First-principles data

DFT (LDA) run on tetragonal Na₂TlNbO₄ (space group I4̄2m, No. 121), biaxially strained by +1% in the (110) plane finished: volume = 15.7 Å3/atom